[DFT (r2SCAN)] amorphous InGaZnO4 with a low mass density of 5.53 g cm⁻³, Ga atom (bonded to 5 O; 3.67 Å from the defect) at an O vacancy holding one H (charge -1; as H on metal; the missing O was bonded to 1 Ga and 3 Zn; nearest metals Zn at 2.0 Å, Ga at 2.2 Å, Zn at 2.5 Å, Zn at 2.5 Å and Zn at 2.7 Å) (remark: not checked against measurements; a learned potential made the glass; it may ionize in a larger cell; metals trap two of the electrons, and in HSE06 such forms are almost never as stable as charge +1; without the cell's charged background, about 0.2 eV higher per unit of positive charge; with the core hole its sign may differ): initial-state Ga 1s core-level binding energy shift relative to the Ga average in the defect-free film = -0.51 eV, initial-state gallium 1s core-electron binding energy minus that of the same atom without the defect = -0.15 eV
[DFT (r2SCAN)] a-InGaZnO (In:Ga:Zn = 1:3:2), Ga atom (bonded to 4 O; 3.27 Å from the defect) at an O vacancy (charge +2; the missing O was bonded to 1 In, 1 Ga and 1 Zn; nearest metals Zn at 2.4 Å, In at 2.9 Å, Ga at 3.2 Å, Ga at 3.3 Å and Ga at 3.4 Å) (remark: not checked against measurements; a learned potential made the glass; without the cell's charged background, about 0.2 eV higher per unit of positive charge; with the core hole its sign may differ): initial-state Ga 1s core-level binding energy shift relative to the Ga average in the defect-free film = 0.25 eV, initial-state gallium 1s core-electron binding energy minus that of the same atom without the defect = 0.03 eV
[DFT (r2SCAN)] a-InGaZnO (In:Ga:Zn = 1:1:4), Ga atom (bonded to 4 O; 3.42 Å from the defect) at an O vacancy (charge +2; the missing O was bonded to 1 In, 1 Ga and 2 Zn; nearest metals Zn at 1.7 Å, Zn at 2.1 Å, Ga at 2.3 Å, In at 2.7 Å and Zn at 3.1 Å) (remark: not checked against measurements; a learned potential made the glass; without the cell's charged background, about 0.2 eV higher per unit of positive charge; with the core hole its sign may differ): initial-state Ga 1s core-level binding energy shift relative to the Ga average in the defect-free film = 0.20 eV, initial-state gallium 1s core-electron binding energy minus that of the same atom without the defect = 0.55 eV
[DFT (r2SCAN)] amorphous Ga2O3, Ga atom (bonded to 5 O; 3.93 Å from the defect) at an O vacancy holding one H (charge -1; as H on metal; the missing O was bonded to 3 Ga; nearest metals Ga at 1.7 Å, Ga at 1.8 Å, Ga at 2.5 Å, Ga at 3.0 Å and Ga at 3.7 Å) (remark: not checked against measurements; a learned potential made the glass; metals trap two of the electrons, and in HSE06 such forms are almost never as stable as charge +1; without the cell's charged background, about 0.2 eV higher per unit of positive charge; with the core hole its sign may differ): initial-state Ga 1s core-level binding energy shift relative to the Ga average in the defect-free film = 0.23 eV, initial-state gallium 1s core-electron binding energy minus that of the same atom without the defect = -0.31 eV
[DFT (r2SCAN)] amorphous In-Ga-O with In:Ga = 1:1, Ga atom (bonded to 5 O; 3.76 Å from the defect) at interstitial H (charge -1; as H on metal; nearest metals Ga at 1.6 Å, In at 1.8 Å, Ga at 3.3 Å, In at 3.3 Å and In at 3.5 Å) (remark: not checked against measurements; a learned potential made the glass; usually not the lowest form at this charge; includes a lasting rearrangement of the glass; without the cell's charged background, about 0.2 eV higher per unit of positive charge; with the core hole its sign may differ): initial-state Ga 1s core-level binding energy shift relative to the Ga average in the defect-free film = -0.53 eV, initial-state gallium 1s core-electron binding energy minus that of the same atom without the defect = -0.13 eV
[DFT (r2SCAN)] amorphous Ga-Zn-O with Ga:Zn = 1:1, Ga atom (neighbours O at 1.77, 1.80 and 1.81 Å; nearest metal Zn at 2.93 Å; 2.48 Å from the defect) at an O vacancy (charge +2; the missing O was bonded to 1 Ga and 3 Zn; nearest metals Ga at 2.5 Å, Zn at 2.6 Å, Zn at 2.7 Å, Zn at 2.8 Å and Ga at 3.6 Å) (remark: not checked against measurements; a learned potential made the glass; includes a lasting rearrangement of the glass; without the cell's charged background, about 0.2 eV higher per unit of positive charge; with the core hole its sign may differ): initial-state Ga 1s core-level binding energy shift relative to the Ga average in the defect-free film = 1.03 eV, initial-state gallium 1s core-electron binding energy minus that of the same atom without the defect = 0.93 eV
[DFT (r2SCAN)] a-InGaZnO (In:Ga:Zn = 3:1:2), Ga atom (with a share of the trapped electrons; neighbours O at 1.85, 1.88 and 1.91 Å; nearest metal Zn at 2.72 Å; 1.71 Å from the defect) at an O vacancy (charge 0; the missing O was bonded to 1 In, 1 Ga and 2 Zn; nearest metals Ga at 1.7 Å, Zn at 1.8 Å, Zn at 1.9 Å, In at 2.6 Å and Ga at 3.3 Å) (remark: not checked against measurements; a learned potential made the glass; with the core hole its sign may differ): initial-state Ga 1s core-level binding energy shift relative to the Ga average in the defect-free film = 0.40 eV, initial-state gallium 1s core-electron binding energy minus that of the same atom without the defect = 0.19 eV
[DFT (r2SCAN)] a-InGaZnO (In:Ga:Zn = 1:3:6), Ga atom (bonded to 4 O; 2.80 Å from the defect) at interstitial H (charge -1; as a hydroxyl; nearest metals Zn at 2.4 Å, Zn at 2.4 Å, Zn at 2.6 Å, Ga at 2.7 Å and Ga at 2.8 Å) (remark: not checked against measurements; a learned potential made the glass; metals trap two of the electrons, and in HSE06 such forms are almost never as stable as charge +1; includes a lasting rearrangement of the glass; without the cell's charged background, about 0.2 eV higher per unit of positive charge; with the core hole its sign may differ): initial-state Ga 1s core-level binding energy shift relative to the Ga average in the defect-free film = -0.08 eV, initial-state gallium 1s core-electron binding energy minus that of the same atom without the defect = -0.13 eV